| compound | case | method | remark | result |
|---|---|---|---|---|
| InGaZnO$_{4}$ in the amorphous phase | O atom (bonded to 1 In, 1 Ga and 1 Zn; 3.92 Å from the defect) at interstitial H (charge -1; as H on metal; nearest metals Ga at 1.6 Å, Zn at 2.9 Å, Ga at 3.2 Å, In at 3.2 Å and Ga at 3.3 Å) | HSE06 on r2SCAN geometries | such values missed their lab check; a learned potential made the glass; usually not the lowest form at this charge | ¹⁷O QCC (C_Q) 5.32 MHz |
| amorphous indium gallium zinc oxide with an atomic ratio of In:Ga:Zn = 1:3:2 | O atom (bonded to 2 Ga and 2 Zn at 1.89 to 2.04 Å), quenched sample no. 7, free of defects | r²SCAN | such values missed their lab check; a learned potential made the glass | ¹⁷O QCC (C_Q) 2.43 MHz; η$_{Q}$ 0.34 |
| amorphous indium gallium zinc oxide with an atomic ratio of In:Ga:Zn = 1:1:4 | O atom (bonded to 2 Ga and 1 Zn; to 2 Ga and 2 Zn without the defect; 3.34 Å from the defect) at an O vacancy holding one H (charge -1; as H on metal; the missing O was bonded to 1 In and 2 Zn; nearest metals Zn at 1.9 Å, Zn at 1.9 Å, In at 2.5 Å, Zn at 3.0 Å and Ga at 3.1 Å) | HSE06 on r2SCAN geometries | such values missed their lab check; a learned potential made the glass; metals trap two of the electrons, and in HSE06 such forms are almost never as stable as charge +1; includes a lasting rearrangement of the glass | ¹⁷O QCC (C_Q) 5.51 MHz |
| amorphous indium gallium zinc oxide with an atomic ratio of In:Ga:Zn = 1:4:1 | O atom (neighbours Ga at 1.86 Å (which has 5 O), Ga at 1.93 Å (4 O), Ga at 1.99 Å (4 O), Zn at 2.38 Å (5 O); 2.2 Å from the defect) at an O vacancy holding one H (charge +1; as H on metal; the missing O was bonded to 3 Ga; nearest metals Ga at 1.8 Å, Ga at 2.0 Å, Ga at 2.2 Å, Ga at 3.1 Å and Zn at 3.1 Å) | HSE06 on r2SCAN geometries | such values missed their lab check; a learned potential made the glass | ¹⁷O QCC (C_Q) 5.48 MHz; η$_{Q}$ 0.25 |
| amorphous In-Zn-O with In:Zn = 1:5 | O atom (bonded to 1 In and 3 Zn; 2.98 Å from the defect) at an O vacancy (charge +2; the missing O was bonded to 4 Zn; nearest metals Zn at 1.9 Å, Zn at 2.0 Å, Zn at 2.1 Å, Zn at 2.5 Å and Zn at 2.9 Å) | LAK on r2SCAN geometries | such values missed their lab check; a learned potential made the glass | ¹⁷O QCC (C_Q) -1.80 MHz |
| amorphous indium gallium zinc oxide with an atomic ratio of In:Ga:Zn = 3:1:2 | O atom (bonded to 3 In at 2.09 to 2.18 Å), quenched sample no. 5, free of defects | LAK on r2SCAN geometries | such values missed their lab check; a learned potential made the glass | ¹⁷O QCC (C_Q) 3.15 MHz |
| amorphous In-Ga-Zn oxide (In:Ga:Zn = 2:1:1) | O atom (bonded to 1 In and 2 Ga at 1.80 to 2.60 Å), defect-free, quenched sample 2 | LAK on r2SCAN geometries | such values missed their lab check; a learned potential made the glass | ¹⁷O QCC (C_Q) -5.04 MHz |
| amorphous indium gallium zinc oxide with an atomic ratio of In:Ga:Zn = 5:1:3 | O atom (bonded to 4 In; 3.46 Å from the defect) at interstitial H (charge +1; as a hydroxyl; nearest metals Zn at 2.4 Å, In at 2.6 Å, Ga at 2.6 Å, In at 2.8 Å and In at 3.1 Å) | r²SCAN | such values missed their lab check; a learned potential made the glass | ¹⁷O QCC (C_Q) 2.50 MHz; η$_{Q}$ 0.62 |